hybrid DFT (HSE06) predicts that the (010) CaYO2Cl surface (space group C2/m) (5.9 Å film) has a theoretical band gap of 4.69 eV.
hybrid DFT (HSE06) gives Pd11SiIn4 (space group C2) (far pair) (remark: doubtful: it includes the strain energy of another functional's geometry) a pair binding energy (negative = bound) of -0.209 eV.
r2SCAN+SOC predicts that the (110) surface of HfZrMoZn (space group F-43m) (9.3 Å film) (remark: doubtful: it includes the strain energy of another functional's geometry) has a surface energy of 1.96 J/m².
OFR2 predicts that LiTiSi2O6 pyroxene has a theoretical band gap of 0.33 eV.
hybrid DFT (HSE06) predicts that the (100) Nb7Mo surface (space group I4/mmm) (4.6 Å film) has a DOS near EF (about ±0.2 eV) of 0.951 states/eV per atom.
DFT (r2SCAN) predicts that Hf4Ir3RhCo4Ga4 (space group P-43m) has a DOS near EF (about ±0.4 eV) of 0.265 states/eV per atom, a spin polarization near the Fermi level of 84.43 % and a maximum atom-resolved spin moment of 1.248 Bohr magnetons.
DFT-PBEsol predicts that ordered Cd0.2Zn0.8Se0.8Te0.2 (space group Imm2) has an average electron effective mass of 0.08 m₀.
DFT-PBEsol gives substitutional Ti on the La site (Ti_{La}) in K3LaF6 (space group C2/m) (1 in 4) a total magnetization of the cell of 1 Bohr magnetons and a maximum atom-resolved spin moment of 0.740 Bohr magnetons.
r2SCAN+SOC gives a neutral Al antisite on the Ge site (Al_{Ge}) (site 5 of 5) in Zr4AlGe7 (space group C2) (48-atom cell) a DOS near EF (about ±0.4 eV) of 0.227 states/eV per atom.
HSEsol predicts that a neutral vacant W site (Va_{W}) in Rb2WClBr5 (space group I4mm) (36-atom cell) (remark: doubtful: a missing or small moment may come from starting with too little spin, or none) has a DOS near EF (about ±0.4 eV) of 0.430 states/eV per atom.
DFT (r2SCAN) gives Ag substituting for In in delafossite CuInO2 (space group R-3m) (1 in 7) a cell parameter a of 3.314 Å, a lattice parameter c of 17.39 Å, a doped-site bond distance d_avg, averaged over the 6 nearest neighbours of 2.283 Å and a relative variation of the volume per atom of 0.238 %.
SCAN+rVV10 gives a neutral Cu interstitial defect (Cu_{i}) in In2MnZr2S6 (space group C2/m) (33-atom cell, from the pure elements) (remark: not the ground state; doubtful: it includes the strain energy of another functional's geometry) a ΔEf of 1.02 eV.
optPBE-vdW predicts that the (100) CdSnZn2Te4 surface (space group C2/m) (20.5 Å film) (remark: doubtful: it includes the strain energy of another functional's geometry) has a surface energy of 0.33 J/m².
DFT-PBEsol gives a neutral Ba antisite on the Ca site (Ba_{Ca}) in BaCaSb (space group P4/nmm) (24-atom cell, from the pure elements) a ΔEf of 0.45 eV.
DFT-PBEsol gives a neutral Mo interstitial (Mo_{i}) in TlMo2O2Cl7 (space group P-1) (24-atom cell, from the pure elements) a ΔEf of 1.30 eV.
DFT (r2SCAN) gives a neutral vacant Au site (Va_{Au}) in Ni2AuInSb (space group P3m1) (45-atom cell) a mean outward relaxation of the nearest neighbours around the defect of -0.097 Å and a maximum host-atom displacement of 0.289 Å.